Calculated properties

We ran r2SCAN on AlAs (F-43m) (pulled along [111] under a steady isostatic pressure of 4 GPa, otherwise free to deform, stress and strain zeroed after pressurization) and found that its true tensile stress (at 1% tensile strain) is 1.49 GPa, its true tensile stress (at 2.5% tensile strain) is 3.72 GPa, its true tensile stress (at 5% tensile strain) is 7.32 GPa, its true tensile stress (at 7.5% tensile strain) is 10.7 GPa, its true tensile stress (at 10% tensile strain) is 13.8 GPa and its true tensile stress (at 12.5% tensile strain) is 16.4 GPa.
When an ordered alloy with Be on 1 of 8 In sites in InP (F-43m) (charge-neutral In7BeP8 cell with F-43m symmetry, under [111] uniaxial tensile stress, remaining stresses zero) is calculated with PBEsol, the true tensile stress (at 1% tensile strain) is 0.91 GPa, the true tensile stress (at 2.5% tensile strain) is 2.27 GPa, the true tensile stress (at 5% tensile strain) is 4.57 GPa, the true tensile stress (at 7.5% tensile strain) is 6.84 GPa, the true tensile stress (at 10% tensile strain) is 8.64 GPa and the true tensile stress (at 11.2% tensile strain) is 9.09 GPa.
When Ag3Sn (Pmmn) (D0a, cell axes b < c < a, [100] uniaxial tensile loading, transverse and shear stresses relaxed) is calculated with PBEsol, the true tensile stress (at 1% tensile strain) is 0.73 GPa, the true tensile stress (at 2.5% tensile strain) is 1.63 GPa, the true tensile stress (at 5% tensile strain) is 2.66 GPa, the true tensile stress (at 7.5% tensile strain) is 2.99 GPa, the true tensile stress (at 8.8% tensile strain) is 3.11 GPa and the true tensile stress (at 9.4% tensile strain) is 3.16 GPa.
When HfB2 (P6/mmm) (AlB2-type, uniaxial tension along [2-1-10], other stress components relaxed) is calculated with r2SCAN (remark: past the first instability in r2SCAN), the true tensile stress (at 12.5% tensile strain) is 49.8 GPa, the true tensile stress (at 15% tensile strain) is 55.0 GPa, the true tensile stress (at 17.5% tensile strain) is 58.8 GPa, the true tensile stress (at 20% tensile strain) is 61.4 GPa, the true tensile stress (at 22.5% tensile strain) is 62.7 GPa and the true tensile stress (at 25% tensile strain) is 63.1 GPa.
We ran r2SCAN on ZrC (Fm-3m) (in tension along [111], other stresses relaxed) (remark: past the first instability in r2SCAN) and found that its true tensile stress (at 17.5% tensile strain) is 59.9 GPa, its true tensile stress (at 20% tensile strain) is 65.2 GPa, its true tensile stress (at 22.5% tensile strain) is 69.7 GPa, its true tensile stress (at 25% tensile strain) is 73.3 GPa, its true tensile stress (at 27.5% tensile strain) is 76.2 GPa and its true tensile stress (at 30% tensile strain) is 78.2 GPa.
When NbAl3 (I4/mmm) (D0_22, constant P = −2 GPa, tension ∥ [001], other stress components relaxed, stress and strain relative to the hydrostatic reference) is calculated with PBEsol (remark: past the first instability in r2SCAN), the true tensile stress (at 17.5% tensile strain) is 27.5 GPa, the true tensile stress (at 20% tensile strain) is 28.6 GPa, the true tensile stress (at 22.5% tensile strain) is 29.2 GPa, the true tensile stress (at 25% tensile strain) is 29.3 GPa, the true tensile stress (at 27.5% tensile strain) is 28.9 GPa and the true tensile stress (at 30% tensile strain) is 28.3 GPa.
We ran PBEsol on an ordered alloy with Sb on 1 of 16 Ge sites in Ge (Fd-3m) (charge-neutral Ge15Sb cell with R3m symmetry, under [111] uniaxial tensile stress, remaining stresses zero) and found that its true tensile stress (at 15% tensile strain) is 10.9 GPa, its true tensile stress (at 17.5% tensile strain) is 11.6 GPa, its true tensile stress (at 18.6% tensile strain) is 11.6 GPa and its true tensile stress (at 20% tensile strain) is 11.5 GPa.
We ran r2SCAN on an ordered alloy with Cd on 1 of 16 Ru sites in Ru (P63/mmc) (charge-neutral Ru15Cd cell with P-6m2 symmetry, under [0001] uniaxial tensile stress, remaining stresses zero) (remark: run without spin, though a magnetic state lies lower at the highest stress) and found that its true tensile stress (at 1% tensile strain) is 4.64 GPa, its true tensile stress (at 2.5% tensile strain) is 11.1 GPa, its true tensile stress (at 5% tensile strain) is 20.1 GPa, its true tensile stress (at 7.5% tensile strain) is 26.1 GPa, its true tensile stress (at 10% tensile strain) is 28.7 GPa and its true tensile stress (at 12.5% tensile strain) is 29.8 GPa.
We ran r2SCAN on Al3Sc (Pm-3m) (L12 structure, in tension along [211], other stresses relaxed) (remark: past the first instability in r2SCAN) and found that its true tensile stress (at 17.5% tensile strain) is 14.7 GPa, its true tensile stress (at 20% tensile strain) is 15.4 GPa, its true tensile stress (at 22.5% tensile strain) is 15.7 GPa, its true tensile stress (at 25% tensile strain) is 15.5 GPa and its true tensile stress (at 27.5% tensile strain) is 14.8 GPa.
When CoSi (P213) (B20 structure, [100] uniaxial tensile loading, lateral stresses relaxed to zero) is calculated with r2SCAN, the true tensile stress (at 15% tensile strain) is 22.5 GPa, the true tensile stress (at 17.5% tensile strain) is 23.4 GPa, the true tensile stress (at 20% tensile strain) is 24.1 GPa, the true tensile stress (at 22.5% tensile strain) is 24.7 GPa, the true tensile stress (at 25% tensile strain) is 24.7 GPa and the true tensile stress (at 27.5% tensile strain) is 24.5 GPa.
When GaP (P63mc) (wurtzite structure, in tension along [0001], other stresses relaxed) is calculated with r2SCAN, the true tensile stress (at 15% tensile strain) is 16.4 GPa, the true tensile stress (at 16.2% tensile strain) is 16.2 GPa and the true tensile stress (at 17.5% tensile strain) is 15.8 GPa.
We ran PBEsol on AuSn (P63/mmc) (NiAs-type structure, in tension along [0001], other stresses relaxed) and found that its true tensile stress (at 10% tensile strain) is 4.31 GPa.
When TiO2 (P42/mnm) (rutile-type structure, in tension along [001], other stresses relaxed) is calculated with PBEsol (remark: past the first instability in r2SCAN), the true tensile stress (at 15% tensile strain) is 36.6 GPa, the true tensile stress (at 17.5% tensile strain) is 39.9 GPa, the true tensile stress (at 20% tensile strain) is 42.7 GPa, the true tensile stress (at 22.5% tensile strain) is 45.0 GPa, the true tensile stress (at 25% tensile strain) is 47.0 GPa and the true tensile stress (at 27.5% tensile strain) is 48.6 GPa.
We ran r2SCAN on Ta (Im-3m) (stretched along [110], otherwise unconstrained) (remark: past the first instability in r2SCAN) and found that its true tensile stress (at 7.5% tensile strain) is 11.4 GPa.
When an ordered alloy with Ir on 1 of 16 Mo sites in Mo (Im-3m) (Mo15Ir cell in Pm-3m, no net charge, uniaxial-stress tension in [100], other stress components zero) is calculated with r2SCAN, the true tensile stress (at 12.5% tensile strain) is 25.3 GPa, the true tensile stress (at 13.8% tensile strain) is 24.5 GPa and the true tensile stress (at 15% tensile strain) is 23.3 GPa.
When Os (P63/mmc) (stretched along [10-10], otherwise unconstrained) is calculated with PBEsol (remark: past the first instability in r2SCAN), the true tensile stress (at 15% tensile strain) is 53.8 GPa, the true tensile stress (at 17.5% tensile strain) is 54.0 GPa and the true tensile stress (at 20% tensile strain) is 52.3 GPa.
When an ordered alloy with Pt on 1 of 16 Cu sites in Cu (Fm-3m) (neutral Cu15Pt cell of symmetry Im-3m, in tension along [110], other stresses relaxed) is calculated with r2SCAN, the true tensile stress (at 1% tensile strain) is 1.45 GPa, the true tensile stress (at 2.5% tensile strain) is 3.21 GPa, the true tensile stress (at 5% tensile strain) is 5.00 GPa, the true tensile stress (at 6.2% tensile strain) is 5.38 GPa, the true tensile stress (at 7.5% tensile strain) is 5.51 GPa and the true tensile stress (at 8.8% tensile strain) is 5.30 GPa.
We ran PBEsol on TiAl3 (I4/mmm) (D0₂₂, ideal tension in [100], relaxed transverse and shear stresses) and found that its true tensile stress (at 13.1% tensile strain) is 16.8 GPa, its true tensile stress (at 13.8% tensile strain) is 9.42 GPa and its true tensile stress (at 15% tensile strain) is 6.70 GPa.
When W5Si3 (I4/mcm) (W5Si3-type, uniaxial tension along [001], other stress components relaxed) is calculated with RPBE (remark: past the first instability in r2SCAN), the true tensile stress (at 7.5% tensile strain) is 16.1 GPa, the true tensile stress (at 10% tensile strain) is 19.5 GPa, the true tensile stress (at 12.5% tensile strain) is 21.7 GPa, the true tensile stress (at 15% tensile strain) is 23.2 GPa, the true tensile stress (at 17.5% tensile strain) is 24.6 GPa and the true tensile stress (at 20% tensile strain) is 25.7 GPa.
We ran PBEsol on WSi2 (I4/mmm) (C11b, tension ∥ [111], all other σij = 0) (remark: past the first instability in r2SCAN) and found that its true tensile stress (at 12.5% tensile strain) is 37.2 GPa, its true tensile stress (at 15% tensile strain) is 39.4 GPa, its true tensile stress (at 17.5% tensile strain) is 40.4 GPa and its true tensile stress (at 20% tensile strain) is 39.3 GPa.
When Si3N4 (P31c) (α-Si3N4-type, uniaxial tension along [0001], other stresses relaxed) is calculated with r2SCAN, the true tensile stress (at 1% tensile strain) is 4.18 GPa, the true tensile stress (at 2.5% tensile strain) is 10.2 GPa, the true tensile stress (at 5% tensile strain) is 19.6 GPa, the true tensile stress (at 7.5% tensile strain) is 28.1 GPa, the true tensile stress (at 10% tensile strain) is 35.8 GPa and the true tensile stress (at 12.5% tensile strain) is 42.6 GPa.